Simulation summary

rhombohedral SrY₂Ir₉ (R-3m) by DFT (r2SCAN) → imaginary part of the interband dielectric function at 3 eV 16, imaginary part of the interband dielectric function at 5 eV 7.2
tetragonal HfZr₂Ru₅B₂ (P4/mbm) by DFT (r2SCAN) → imaginary part of the interband dielectric function at 0.5 eV 38, imaginary part of the interband dielectric function at 0.75 eV 39, imaginary part of the interband dielectric function at 1 eV 23, imaginary part of the interband dielectric function at 1.25 eV 19, imaginary part of the interband dielectric function at 1.5 eV 16, imaginary part of the interband dielectric function at 2 eV 19
orthorhombic AuZn₂ (Pnma) by DFT (r2SCAN) → imaginary part of the interband dielectric function at 3 eV 15, imaginary part of the interband dielectric function at 5 eV 3.8
orthorhombic TaMoCo (Ima2) by DFT (r2SCAN) → imaginary part of the interband dielectric function at 0.5 eV 91, imaginary part of the interband dielectric function at 0.75 eV 59, imaginary part of the interband dielectric function at 1 eV 46, imaginary part of the interband dielectric function at 1.25 eV 42, imaginary part of the interband dielectric function at 1.5 eV 41, imaginary part of the interband dielectric function at 2 eV 37